DFT results

[r2SCAN-D4//ωB97X-D3(BJ)] the gas-phase dissociative ionization e⁻ + CHF2CF2 → C2HF3⁺ + F + 2 e⁻, parent molecule: 1,1,2,2-tetrafluoroethyl radical (remark: not checked against measurements): thermochemical threshold energy at 0 K = 12.40 eV